Computed values

| Compound | Space group | Case | Functional | Remark | Defect formation enthalpy ΔH_f [eV] |
|---|---|---|---|---|---|
| SrY3In4 | P4/mmm, tetragonal | neutral In vacancy, 32-atom cell, from the pure elements | optB88-vdW | doubtful: it includes the strain energy of another functional's geometry | 1.41 |
| NbWMo6 | P4/mmm, tetragonal | neutral W vacancy, 32-atom cell, from the pure elements | DFT (PBEsol) | - | 3.68 |
| Rh6CuAl5 | C2/m, monoclinic | neutral Cu-on-Rh antisite (next to 6 Al and 2 Cu), 36-atom cell, from the pure elements | DFT (r2SCAN) | - | 1.36 |
| CaCu4Si3 | P4/mmm | neutral Si vacancy (5-fold site), 32-atom cell, from the pure elements | DFT (r2SCAN) | - | 1.79 |
| FeCo2PtNi4 | P4mm, tetragonal | neutral Fe-on-Co antisite, 32-atom cell, from the pure elements | PET-OMat-S (machine-learned potential) | - | -0.10 |
| ZrTa3C4 | I4/mmm, tetragonal | neutral Zr-on-Ta antisite (site 2 of 2), 40-atom cell, from the pure elements | DFT (PBEsol) | - | -0.70 |
| Hf2Zr2NbS10 | P-3m1, trigonal | neutral interstitial Nb, 45-atom cell, from the pure elements | r2SCAN+D3(BJ) | - | 0.25 |
| In2PBi | I-42d | neutral P vacancy, 32-atom cell, from the pure elements | r2SCAN+SOC | doubtful: it includes the strain energy of another functional's geometry | 2.13 |
| MnAl5 | P21/m, monoclinic | neutral Al vacancy (site 4 of 4), 36-atom cell, Al-rich | DFT (LDA) | doubtful: it includes the strain energy of another functional's geometry | 2.33 |
| Ba4P2S | I41/amd, tetragonal | neutral Ba vacancy, 28-atom cell, from the pure elements | DFT (r2SCAN) | - | 4.65 |
| Zr3IrN | Cmcm, orthorhombic | neutral Zr vacancy (14-fold site), 30-atom cell, from the pure elements | DFT (PBEsol) | - | 4.23 |
| Ag2CdSnS2Se2 | C2, monoclinic | neutral S-on-Sn antisite, 32-atom cell, from the pure elements | DFT (PBEsol) | - | 2.95 |
| Pb2SnSe2Te | P3m1 | neutral Se vacancy (next to 3 Pb and 3 Sn), 24-atom cell, from the pure elements | DFT (r2SCAN) | - | 2.38 |
| ScFe4Ga | F-43m | neutral Sc vacancy, 24-atom cell, from the pure elements | BEEF-vdW | doubtful: it includes the strain energy of another functional's geometry | 3.74 |
| SiSn | Fmmm | neutral Sn vacancy, 32-atom cell, Sn-rich | DFT (r2SCAN) | - | 1.61 |
| LiHg2AlSe4 | I-4 | neutral Hg-on-Li antisite, 40-atom cell, from the pure elements | TM | doubtful: it includes the strain energy of another functional's geometry | 2.82 |
| Y2Ni4ZnAs3 | P-4m2, tetragonal | neutral Ni vacancy (site 3 of 3), 30-atom cell, from the pure elements | DFT (LDA) | doubtful: it includes the strain energy of another functional's geometry | 0.85 |
| Zr4Ag | I4/mmm, tetragonal | neutral Zr-on-Ag antisite, 25-atom cell, Zr-rich | DFT (r2SCAN) | - | 1.25 |
| MgHfPt2Sb2 | Fdd2, orthorhombic | neutral Hf-on-Pt antisite, 24-atom cell, from the pure elements | DFT (r2SCAN) | - | 4.76 |
| V6Ge2P | P31m, trigonal | neutral vanadium vacancy (14-fold site), 27-atom cell, from the pure elements | r2SCAN+D3(BJ) | - | 1.49 |
| I | C2, monoclinic | neutral lattice vacancy (site 1 of 4), 24-atom cell, from the pure elements | DFT (LDA) | doubtful: it includes the strain energy of another functional's geometry | 1.44 |
| InB5P3As3 | Cm, monoclinic | neutral In-on-As antisite (next to 2 B), 36-atom cell, from the pure elements | TPSS | doubtful: it includes the strain energy of another functional's geometry | 0.99 |
| Ca2Pt6Si3 | P31m | neutral Pt vacancy (10-fold site), 33-atom cell, from the pure elements | MACE-MPA-0 (machine-learned potential) | - | 1.49 |
| Mg3Zn8Al | Cm, monoclinic | neutral Al-on-Mg antisite (next to 1 Al, 3 Mg and 12 Zn), 36-atom cell, from the pure elements | hybrid DFT (HSE06) | doubtful: it includes the strain energy of another functional's geometry | 0.66 |
| CrGa3 | P42/mnm, tetragonal | neutral Ga-on-Cr antisite, 32-atom cell, Ga-rich | DFT (PBEsol) | - | 1.38 |
| NiAgCu6 | Pm, monoclinic | neutral B in an interstitial position, 32-atom cell, from the pure elements | r2SCAN+rVV10 | doubtful: it includes the strain energy of another functional's geometry | 0.75 |
| Nb4VN5 | P-6m2, hexagonal | neutral N vacancy (site 1 of 3), 40-atom cell, from the pure elements | r2SCAN+rVV10 | - | 4.89 |
| La4SnPTe2 | P2/m, monoclinic | neutral La vacancy (next to 2 P, 1 Sn and 3 Te), 32-atom cell, from the pure elements | vdW-DF-cx | doubtful: it includes the strain energy of another functional's geometry | 3.97 |
| ordered AlAs0.25Sb0.75 | P3m1, trigonal | neutral Sb-on-As antisite, 72-atom cell, from the pure elements | DFT (r2SCAN) | - | 0.45 |
| ordered MgS0.5Te0.5 | R3m, rhombohedral | neutral Mg vacancy (next to 1 S and 3 Te), 64-atom cell, from the pure elements | vdW-DF-cx | doubtful: it includes the strain energy of another functional's geometry | 3.43 |
| ordered ScSe0.8S0.2 | Immm, orthorhombic | neutral Se vacancy (site 2 of 2), 30-atom cell, from the pure elements | PET-OMat-S (machine-learned potential) | - | 3.58 |
| CsNa2P | Pmmn, orthorhombic | neutral P vacancy, 32-atom cell, from the pure elements | BEEF-vdW | - | 2.43 |